Calculated properties

Within r2SCAN+rVV10, LaNiSn₂ in Cmcm is found to have a net magnetic moment of 0.00 μB per atom. Ti4MoTe4 in I4/m was studied in GGA-PBEsol, where its bulk modulus equals 78 GPa. Within r²SCAN, La₃Au₄Al₄ in Immm is found to have a volume of 21.8 Å³ per atom. Within r²SCAN, the (010) surface of Ti6Ge5 in Ibam is found to have an adsorption energy of O by r2SCAN of -2.833 eV. Pb4SnS5 in R-3m was studied in r2SCAN+rVV10, where its formation energy equals -0.62 eV per atom. Within LDA, CaCu₃Ir₄O₁₂ in Im3̄ (compare: mixture) is found to have a volume in LDA of 9.95 Å³ per atom, a formation energy in LDA of -1.222 eV per atom and a largest moment on an atom in LDA of 0.00 μB. Within r²SCAN, CuGa₂AsTe₂ in I4̄m2 is found to have a net magnetic moment of 0.00 μB per atom. Within r2SCAN, from the Fermi surface, FeCo₄Al₃ in Im3̄m is found to have a mean plasma frequency of 3.15 eV.